Relaxed structures from a DFT study of the reaction Mg-O-H* + Zr(NMe2)4 → Mg-O-Zr(NMe2)3* + HNMe2 (next cycle's ligand exchange; following O-H* + MgCp2 → O-Mg(C5H5)* + CpH and then O-Mg(C5H5)* + H2O → O-Mg(OH)* + CpH; the grafted Mg is bonded to two O and one OH of the surface) on α-cristobalite SiO2(101) with 4.9 single silanols per nm²

They can include metastable forms, forms that only their symmetry keeps from distorting, and reference structures, such as a clean host or a free molecule. Many lattices were held, and may come from another functional. Learned potentials proposed many of the starting structures, and made any amorphous part.

A slab (6 C, 33 H, 1 Mg, 3 N, 65 O, 32 Si and 1 Zr atoms), relaxed in r2SCAN+rVV10 with the first 40 atoms held:
141
Lattice="12.8567 0 0 -2.0524 12.6918 0 0 0 27.5" pbc="T T F"
H 7.08 2.814 6
H 3.353 5.987 6
H -0.375 9.16 6
H 8.755 12.333 6
H 1.73 0.184 6.474
H 10.859 3.357 6.474
H 7.132 6.53 6.474
H 3.405 9.703 6.474
O 5.86 1.102 7.332
O 2.133 4.275 7.332
O 11.262 7.448 7.332
O 7.535 10.621 7.332
Si 6.589 2.542 7.355
Si 2.862 5.715 7.355
Si -0.866 8.888 7.355
Si 8.264 12.061 7.355
Si 2.254 0.295 7.843
O 9.267 0.518 7.773
Si 11.383 3.467 7.843
O 5.539 3.691 7.773
Si 7.656 6.64 7.843
O 1.812 6.864 7.773
Si 3.929 9.813 7.843
O 10.941 10.037 7.773
O 0 2.816 7.898
O 9.129 5.989 7.898
O 5.402 9.162 7.898
O 1.675 12.335 7.898
Si 5.232 0.017 8.345
O 2.383 1.84 8.29
Si 1.505 3.19 8.345
O 11.512 5.013 8.29
Si 10.634 6.363 8.345
O 7.785 8.186 8.29
Si 6.907 9.536 8.345
O 4.058 11.358 8.29
O 7.806 2.577 8.414
O 4.078 5.75 8.414
O 0.351 8.923 8.414
O 9.481 12.096 8.414
Si 9.102 1.72 8.841
Si 5.382 4.895 8.839
O 10.409 2.672 8.866
O 6.68 5.853 8.865
Si 1.651 8.065 8.862
O 2.955 9.017 8.863
Si 10.777 11.237 8.859
O -0.777 12.194 8.864
O 5.279 0.66 9.823
O 10.665 7.018 9.818
O 6.896 10.186 9.825
O 1.543 3.762 9.865
O 8.859 1.131 10.318
O 5.213 4.287 10.324
O 1.475 7.482 10.361
O 10.548 10.682 10.359
Si 4.54 0.368 11.218
O 9.224 5.332 11.203
O 1.717 11.652 11.159
O 0.055 2.142 11.322
Si 0.89 3.527 11.322
Si 9.999 6.754 11.258
O 5.428 8.569 11.271
Si 6.234 9.974 11.28
O 3.545 1.607 11.552
O -0.09 4.768 11.643
O 8.964 7.941 11.61
O 5.24 11.191 11.646
Si 9.359 1.343 11.837
Si 5.71 4.552 11.837
Si 1.933 7.726 11.904
Si 11.058 10.845 11.894
O 10.803 0.647 12.026
O 7.168 3.927 12.123
O -0.332 10.226 12.056
O 9.556 2.91 12.192
O 5.814 6.123 12.163
O 3.403 7.096 12.173
Si 8.725 4.286 12.342
O 2.036 9.281 12.271
O -1.731 12.402 12.338
O 5.645 0.423 12.424
Si 12.321 1.072 12.384
O 11.162 6.753 12.382
Si 4.953 7.477 12.373
O 7.421 9.962 12.381
Si 1.199 10.678 12.402
O 2.031 3.485 12.491
Si 3.438 2.719 12.712
Si 8.725 9.079 12.74
O 8.276 0.656 12.81
O 4.634 3.797 12.784
Si -0.366 5.91 12.76
O 10.014 10.043 12.849
Si 4.992 12.293 12.813
O 0.889 6.921 12.854
O 12.421 1.824 13.833
O 8.966 4.956 13.809
O 1.415 11.414 13.77
O 5.244 8.044 13.875
O 3.544 1.852 14.121
H 9.879 4.933 14.134
H 6.188 8.095 14.102
O -0.733 5.191 14.18
O 8.332 8.362 14.158
O 4.613 11.739 14.242
H -0.366 4.31 14.325
H 8.739 7.506 14.339
Mg 4.687 0.018 14.388
H 12.081 1.347 14.597
H 9.328 2.151 14.831
H 8.124 12.496 14.758
H 3.757 2.321 14.939
H 4.791 9.693 15.225
H 2.561 10.079 15.72
C 7.778 12.41 15.807
C 8.988 1.956 15.863
H 8.099 2.57 16.036
H 7.534 11.345 15.955
O 5.322 0.515 16.119
N 8.697 0.563 16.08
N 4.608 9.888 16.21
H 3.021 8.472 16.317
C 3.191 9.549 16.44
Zr 4.864 12.249 16.419
H 9.779 2.321 16.542
H 8.638 12.623 16.47
H 5.311 7.976 16.815
H 6.536 9.266 16.797
C 5.49 9.039 17.021
H 2.909 9.84 17.454
H 5.308 9.239 18.077
N 4.864 11.983 18.491
H 6.95 11.78 18.653
H 2.789 12.183 18.711
C 6.052 11.756 19.281
C 3.675 11.955 19.312
H 6.034 10.782 19.804
H 3.519 10.973 19.797
H 5.78 0.007 20.125
H 6.177 12.528 20.06

A slab (6 C, 33 H, 1 Mg, 3 N, 65 O, 32 Si and 1 Zr atoms), relaxed in r2SCAN+rVV10 with the first 40 atoms held:
141
Lattice="12.8567 0 0 -2.0524 12.6918 0 0 0 27.5" pbc="T T F"
H 7.08 2.814 6
H 3.353 5.987 6
H -0.375 9.16 6
H 8.755 12.333 6
H 1.73 0.184 6.474
H 10.859 3.357 6.474
H 7.132 6.53 6.474
H 3.405 9.703 6.474
O 5.86 1.102 7.332
O 2.133 4.275 7.332
O 11.262 7.448 7.332
O 7.535 10.621 7.332
Si 6.589 2.542 7.355
Si 2.862 5.715 7.355
Si -0.866 8.888 7.355
Si 8.264 12.061 7.355
Si 2.254 0.295 7.843
O 9.267 0.518 7.773
Si 11.383 3.467 7.843
O 5.539 3.691 7.773
Si 7.656 6.64 7.843
O 1.812 6.864 7.773
Si 3.929 9.813 7.843
O 10.941 10.037 7.773
O 0 2.816 7.898
O 9.129 5.989 7.898
O 5.402 9.162 7.898
O 1.675 12.335 7.898
Si 5.232 0.017 8.345
O 2.383 1.84 8.29
Si 1.505 3.19 8.345
O 11.512 5.013 8.29
Si 10.634 6.363 8.345
O 7.785 8.186 8.29
Si 6.907 9.536 8.345
O 4.058 11.358 8.29
O 7.806 2.577 8.414
O 4.078 5.75 8.414
O 0.351 8.923 8.414
O 9.481 12.096 8.414
Si 9.103 1.72 8.84
Si 5.383 4.897 8.844
O 10.409 2.671 8.867
O 6.682 5.853 8.864
Si 1.649 8.064 8.86
O 2.954 9.018 8.862
Si 10.776 11.236 8.86
O -0.776 12.192 8.863
O 5.286 0.633 9.842
O 10.656 7.013 9.82
O 6.922 10.193 9.818
O 1.533 3.754 9.866
O 8.853 1.127 10.317
O 5.215 4.322 10.342
O 1.461 7.475 10.351
O 10.543 10.678 10.356
Si 4.526 0.349 11.23
O 9.237 5.315 11.219
O 5.451 8.518 11.197
Si 6.248 9.922 11.25
O 1.685 11.646 11.164
O 0.048 2.127 11.327
Si 0.88 3.515 11.324
Si 10 6.745 11.265
O 3.573 1.609 11.575
O -0.101 4.755 11.648
O 8.957 7.925 11.621
O 5.216 11.123 11.603
Si 9.355 1.329 11.837
Si 5.708 4.569 11.863
Si 1.929 7.713 11.891
Si 11.043 10.836 11.895
O 10.794 0.631 12.027
O 7.165 3.936 12.133
O 3.407 7.093 12.127
O -0.351 10.203 12.057
O 9.531 2.887 12.212
O 5.813 6.132 12.239
O 2.031 9.271 12.253
O -1.735 12.392 12.336
Si 12.313 1.061 12.395
Si 8.724 4.279 12.361
O 11.169 6.753 12.381
Si 4.947 7.492 12.357
O 7.401 9.934 12.381
Si 1.177 10.653 12.399
O 5.628 0.335 12.468
O 2.027 3.475 12.482
Si 3.435 2.728 12.737
Si 4.998 12.243 12.735
O 8.255 0.609 12.787
O 4.633 3.802 12.795
Si -0.365 5.903 12.764
O 0.898 6.903 12.845
Si 8.715 9.062 12.754
O 9.993 10.04 12.844
O 12.405 1.807 13.84
O 8.973 4.939 13.828
O 5.179 8.2 13.807
O 1.4 11.378 13.773
H 6.086 8.169 14.15
O 3.507 1.896 14.155
H 9.887 4.918 14.152
O -0.74 5.199 14.187
O 8.321 8.364 14.173
O 4.679 11.591 14.2
Mg 4.554 0.05 14.409
H -0.323 4.352 14.382
H 8.746 7.53 14.402
H 4.871 10.662 14.388
H 11.982 1.375 14.591
H 8.029 12.324 14.57
H 9.582 2.103 14.767
H 4.08 2.228 14.878
C 7.798 12.276 15.653
O 5.428 0.946 15.797
C 9.349 1.904 15.83
H 7.448 11.259 15.862
H 3.102 10.249 15.971
N 8.872 0.563 16.051
H 8.605 2.649 16.138
H 8.756 12.405 16.195
H 10.27 2.116 16.409
H 4.239 8.974 16.442
Zr 6.93 0.249 16.789
C 3.744 9.898 16.787
N 4.7 10.906 17.186
H 3.078 9.608 17.618
H 6.117 9.549 17.997
C 5.528 10.438 18.281
H 4.923 1.746 18.496
N 6.968 1.279 18.581
H 6.242 11.211 18.592
H 9.015 1.022 18.959
C 5.78 1.864 19.166
H 4.933 10.167 19.169
C 8.12 1.429 19.441
H 5.909 2.943 19.359
H 8.319 2.489 19.672
H 5.522 1.394 20.13
H 7.989 0.911 20.406

A slab (6 C, 33 H, 1 Mg, 3 N, 65 O, 32 Si and 1 Zr atoms), relaxed in r2SCAN+rVV10 with the first 40 atoms held:
141
Lattice="12.8567 0 0 -2.0524 12.6918 0 0 0 27.5" pbc="T T F"
H 7.08 2.814 6
H 3.353 5.987 6
H -0.375 9.16 6
H 8.755 12.333 6
H 1.73 0.184 6.474
H 10.859 3.357 6.474
H 7.132 6.53 6.474
H 3.405 9.703 6.474
O 5.86 1.102 7.332
O 2.133 4.275 7.332
O 11.262 7.448 7.332
O 7.535 10.621 7.332
Si 6.589 2.542 7.355
Si 2.862 5.715 7.355
Si -0.866 8.888 7.355
Si 8.264 12.061 7.355
Si 2.254 0.295 7.843
O 9.267 0.518 7.773
Si 11.383 3.467 7.843
O 5.539 3.691 7.773
Si 7.656 6.64 7.843
O 1.812 6.864 7.773
Si 3.929 9.813 7.843
O 10.941 10.037 7.773
O 0 2.816 7.898
O 9.129 5.989 7.898
O 5.402 9.162 7.898
O 1.675 12.335 7.898
Si 5.232 0.017 8.345
O 2.383 1.84 8.29
Si 1.505 3.19 8.345
O 11.512 5.013 8.29
Si 10.634 6.363 8.345
O 7.785 8.186 8.29
Si 6.907 9.536 8.345
O 4.058 11.358 8.29
O 7.806 2.577 8.414
O 4.078 5.75 8.414
O 0.351 8.923 8.414
O 9.481 12.096 8.414
Si 9.103 1.72 8.841
Si 5.382 4.897 8.845
O 10.409 2.671 8.867
O 6.682 5.853 8.864
Si 1.649 8.064 8.86
O 2.954 9.018 8.862
Si 10.776 11.236 8.859
O -0.776 12.192 8.863
O 5.286 0.633 9.842
O 10.656 7.012 9.821
O 6.922 10.194 9.817
O 1.532 3.755 9.865
O 8.855 1.128 10.318
O 5.215 4.322 10.342
O 1.461 7.475 10.351
O 10.541 10.677 10.355
Si 4.526 0.349 11.23
O 9.238 5.314 11.22
O 5.452 8.517 11.197
O 1.686 11.645 11.162
O 0.046 2.128 11.327
Si 0.879 3.516 11.324
Si 10.001 6.744 11.266
Si 6.248 9.922 11.25
O 3.573 1.608 11.574
O -0.102 4.755 11.648
O 8.957 7.924 11.621
O 5.215 11.122 11.604
Si 9.355 1.327 11.838
Si 5.707 4.568 11.863
Si 1.93 7.714 11.891
Si 11.043 10.834 11.893
O 10.795 0.63 12.03
O 7.165 3.935 12.131
O 3.408 7.093 12.126
O -0.351 10.2 12.05
O 9.531 2.886 12.214
O 5.813 6.131 12.239
O 2.031 9.272 12.253
O -1.733 12.391 12.332
Si 12.315 1.059 12.394
Si 8.724 4.278 12.362
O 11.17 6.753 12.381
Si 4.947 7.492 12.357
O 7.402 9.934 12.38
Si 1.175 10.653 12.397
O 5.627 0.335 12.468
O 2.026 3.475 12.482
Si 3.434 2.727 12.736
Si 4.997 12.241 12.736
O 8.255 0.607 12.787
O 4.633 3.8 12.795
Si -0.365 5.903 12.764
O 0.899 6.903 12.845
Si 8.715 9.061 12.754
O 9.994 10.039 12.843
O 12.411 1.802 13.841
O 8.971 4.939 13.829
O 5.181 8.199 13.807
O 1.392 11.381 13.77
H 6.088 8.167 14.149
O 3.504 1.896 14.154
H 9.884 4.915 14.155
O -0.738 5.199 14.187
O 8.321 8.364 14.174
O 4.674 11.591 14.2
Mg 4.548 0.051 14.406
H -0.32 4.352 14.382
H 8.745 7.529 14.401
H 4.874 10.665 14.395
H 12.001 1.363 14.594
H 8.02 12.292 14.578
H 9.596 2.075 14.763
H 4.078 2.225 14.878
C 7.782 12.25 15.66
O 5.42 0.949 15.794
C 9.352 1.883 15.825
H 7.422 11.237 15.871
N 8.862 0.547 16.048
H 3.067 10.277 15.968
H 8.61 2.635 16.121
H 8.739 12.373 16.206
H 10.27 2.09 16.41
H 4.187 8.986 16.434
Zr 6.918 0.249 16.789
C 3.703 9.914 16.784
N 4.672 10.908 17.188
H 3.033 9.628 17.612
H 6.075 9.535 17.995
C 5.491 10.426 18.284
H 4.931 1.823 18.472
N 6.96 1.293 18.573
H 6.209 11.192 18.604
H 8.999 0.986 18.964
C 5.789 1.925 19.144
H 4.89 10.152 19.167
H 5.952 3.001 19.321
C 8.114 1.43 19.432
H 8.344 2.49 19.638
H 5.513 1.478 20.114
H 7.966 0.94 20.409

A slab (6 C, 33 H, 1 Mg, 3 N, 65 O, 32 Si and 1 Zr atoms), relaxed in r2SCAN+rVV10 with the first 40 atoms held:
141
Lattice="12.8567 0 0 -2.0524 12.6918 0 0 0 27.5" pbc="T T F"
H 7.08 2.814 6
H 3.353 5.987 6
H -0.375 9.16 6
H 8.755 12.333 6
H 1.73 0.184 6.474
H 10.859 3.357 6.474
H 7.132 6.53 6.474
H 3.405 9.703 6.474
O 5.86 1.102 7.332
O 2.133 4.275 7.332
O 11.262 7.448 7.332
O 7.535 10.621 7.332
Si 6.589 2.542 7.355
Si 2.862 5.715 7.355
Si -0.866 8.888 7.355
Si 8.264 12.061 7.355
Si 2.254 0.294 7.843
O 9.266 0.518 7.774
Si 11.383 3.467 7.843
O 5.539 3.691 7.774
Si 7.656 6.64 7.843
O 1.812 6.864 7.774
Si 3.929 9.813 7.843
O 10.942 10.037 7.774
O 0 2.816 7.898
O 9.129 5.989 7.898
O 5.402 9.162 7.898
O 1.675 12.335 7.898
Si 5.232 0.017 8.345
O 2.383 1.84 8.29
Si 1.505 3.19 8.345
O 11.512 5.013 8.29
Si 10.634 6.363 8.345
O 7.785 8.186 8.29
Si 6.907 9.536 8.345
O 4.058 11.358 8.29
O 7.806 2.577 8.414
O 4.078 5.75 8.414
O 0.351 8.923 8.414
O 9.48 12.096 8.414
Si 9.11 1.722 8.85
O 10.408 2.679 8.867
Si 5.379 4.895 8.856
O 6.681 5.85 8.864
Si 1.65 8.063 8.853
O 2.954 9.019 8.864
Si 10.779 11.236 8.855
O -0.777 12.194 8.865
O 5.216 0.641 9.843
O 1.516 3.842 9.816
O 10.646 7.011 9.823
O 6.953 10.182 9.819
O 1.461 7.452 10.335
O 10.558 10.654 10.345
O 8.945 1.148 10.356
O 5.203 4.341 10.364
O 0.055 2.189 11.247
O 9.163 5.374 11.242
O 5.428 8.546 11.205
Si 6.247 9.939 11.237
Si 4.507 0.434 11.285
Si 0.835 3.612 11.255
Si 9.963 6.785 11.26
O 1.643 11.736 11.287
O 5.239 11.172 11.53
O 3.575 1.698 11.649
O -0.196 4.82 11.566
O 8.946 7.997 11.59
Si 9.412 1.39 11.888
Si 5.649 4.578 11.906
Si 1.909 7.721 11.87
Si 11.052 10.862 11.878
O -0.36 10.208 12.108
O 10.868 0.789 12.207
O 7.115 3.963 12.193
O 3.383 7.112 12.156
O 2.029 9.288 12.179
O -1.679 12.434 12.226
O 9.491 2.955 12.259
O 5.78 6.153 12.265
O 5.701 0.411 12.414
Si 12.438 1.135 12.393
O 1.987 3.663 12.381
Si 8.667 4.338 12.391
O 11.113 6.796 12.399
Si 4.922 7.516 12.362
O 7.371 9.964 12.4
Si 1.174 10.654 12.441
Si -0.41 5.935 12.725
Si 8.711 9.113 12.743
Si 5.021 12.299 12.652
O 8.325 0.602 12.811
Si 3.312 2.825 12.802
O 0.856 6.933 12.821
O 9.966 10.121 12.836
O 4.585 3.831 12.856
O 5.172 8.255 13.807
O -0.13 1.793 13.856
O 8.936 5.01 13.855
O 1.434 11.217 13.885
H 0.798 1.778 14.147
H 9.863 4.997 14.142
O -0.758 5.196 14.14
H 6.083 8.186 14.133
O 4.714 11.522 14.095
O 2.948 2.193 14.233
O 8.348 8.384 14.159
H 5.025 10.605 14.164
H -0.331 4.347 14.308
H 8.731 7.512 14.314
H 3.688 1.782 14.788
Mg 2.831 11.946 14.864
H 7.923 1.957 15.314
O 4.846 1.078 15.554
H 9.274 0.937 15.846
C 8.525 1.672 16.181
H 9.07 2.566 16.521
H 4.259 9.434 16.511
H 5.375 10.806 16.687
H 1.821 9.819 16.902
N 3.336 11.32 16.869
C 4.438 10.377 17.053
Zr 5.669 0.782 17.24
N 7.681 1.135 17.23
H 1.258 11.452 17.273
C 2.094 10.755 17.412
H 2.828 1.321 17.707
H 4.58 10.111 18.112
H 9.201 0.015 18.19
C 8.424 0.762 18.415
H 2.173 10.54 18.488
C 3.143 1.557 18.73
N 4.577 1.39 18.881
H 8.918 1.624 18.889
H 2.83 2.592 18.936
H 7.759 0.312 19.169
H 2.581 0.9 19.413
C 5.02 1.764 20.206
H 6.106 1.663 20.298
H 4.766 2.81 20.439
H 4.557 1.137 20.984

A slab (6 C, 33 H, 1 Mg, 3 N, 65 O, 32 Si and 1 Zr atoms), relaxed in r2SCAN+rVV10 with the first 40 atoms held:
141
Lattice="12.8567 0 0 -2.0524 12.6918 0 0 0 27.5" pbc="T T F"
H 7.08 2.814 6
H 3.353 5.987 6
H -0.375 9.16 6
H 8.755 12.333 6
H 1.73 0.184 6.474
H 10.859 3.357 6.474
H 7.132 6.53 6.474
H 3.405 9.703 6.474
O 5.86 1.102 7.332
O 2.133 4.275 7.332
O 11.262 7.448 7.332
O 7.535 10.621 7.332
Si 6.589 2.542 7.355
Si 2.862 5.715 7.355
Si -0.866 8.888 7.355
Si 8.264 12.061 7.355
Si 2.254 0.295 7.843
O 9.267 0.518 7.773
Si 11.383 3.467 7.843
O 5.539 3.691 7.773
Si 7.656 6.64 7.843
O 1.812 6.864 7.773
Si 3.929 9.813 7.843
O 10.941 10.037 7.773
O 0 2.816 7.898
O 9.129 5.989 7.898
O 5.402 9.162 7.898
O 1.675 12.335 7.898
Si 5.232 0.017 8.345
O 2.383 1.84 8.29
Si 1.505 3.19 8.345
O 11.512 5.013 8.29
Si 10.634 6.363 8.345
O 7.785 8.186 8.29
Si 6.907 9.536 8.345
O 4.058 11.358 8.29
O 7.806 2.577 8.414
O 4.078 5.75 8.414
O 0.351 8.923 8.414
O 9.481 12.096 8.414
Si 9.11 1.721 8.849
O 10.408 2.68 8.867
Si 5.379 4.895 8.855
O 6.682 5.85 8.864
Si 1.65 8.063 8.853
O 2.954 9.019 8.864
Si 10.779 11.236 8.855
O -0.776 12.193 8.865
O 5.216 0.639 9.843
O 1.52 3.838 9.818
O 10.645 7.01 9.824
O 6.955 10.181 9.819
O 1.461 7.451 10.334
O 10.558 10.655 10.344
O 8.941 1.145 10.353
O 5.204 4.341 10.364
O 0.052 2.188 11.245
O 9.162 5.374 11.246
O 5.426 8.546 11.201
Si 6.245 9.939 11.234
Si 4.506 0.435 11.285
Si 0.837 3.608 11.256
Si 9.963 6.783 11.261
O 1.639 11.739 11.291
O 5.237 11.171 11.524
O 3.577 1.702 11.645
O -0.192 4.82 11.564
O 8.947 7.997 11.592
Si 9.408 1.386 11.886
Si 5.648 4.58 11.905
Si 1.908 7.722 11.87
Si 11.051 10.863 11.877
O -0.363 10.208 12.11
O 10.866 0.785 12.202
O 7.113 3.964 12.195
O 3.382 7.113 12.157
O 2.027 9.288 12.177
O -1.68 12.436 12.228
O 9.488 2.951 12.256
O 5.78 6.155 12.264
O 5.7 0.41 12.413
Si 12.434 1.134 12.391
O 1.983 3.653 12.389
Si 8.666 4.334 12.393
O 11.114 6.794 12.399
Si 4.921 7.517 12.36
O 7.367 9.962 12.4
Si 1.171 10.654 12.444
Si 5.018 12.295 12.65
Si -0.409 5.932 12.723
Si 8.709 9.115 12.742
O 8.323 0.597 12.811
Si 3.315 2.822 12.804
O 0.855 6.933 12.822
O 9.962 10.124 12.835
O 4.581 3.837 12.855
O 5.173 8.259 13.803
O -0.141 1.796 13.854
O 8.937 5.001 13.859
O 1.431 11.211 13.889
H 0.786 1.775 14.149
H 9.865 4.987 14.142
O -0.756 5.189 14.137
H 6.085 8.191 14.127
H 5.016 10.588 14.144
O 4.713 11.51 14.088
O 2.965 2.182 14.235
O 8.344 8.389 14.159
H -0.338 4.333 14.293
H 8.74 7.525 14.324
H 3.706 1.772 14.787
Mg 2.834 11.923 14.871
H 8.089 1.801 15.34
O 4.868 1.054 15.563
H 9.33 0.682 15.937
C 8.635 1.483 16.232
H 4.298 9.409 16.502
H 9.242 2.334 16.577
H 5.4 10.798 16.626
H 1.87 9.759 16.932
N 3.357 11.284 16.867
C 4.481 10.36 17.026
Zr 5.692 0.746 17.247
N 7.712 1.039 17.257
H 1.291 11.379 17.335
C 2.142 10.696 17.442
H 2.852 1.175 17.725
H 4.662 10.109 18.083
H 7.045 12.489 18.274
C 8.378 0.609 18.469
H 2.257 10.472 18.513
C 3.16 1.454 18.739
N 4.601 1.349 18.891
H 2.805 2.481 18.915
H 8.923 1.427 18.963
H 7.65 0.218 19.198
H 2.628 0.795 19.444
C 5.03 1.778 20.203
H 6.119 1.726 20.296
H 4.732 2.819 20.406
H 4.593 1.156 21
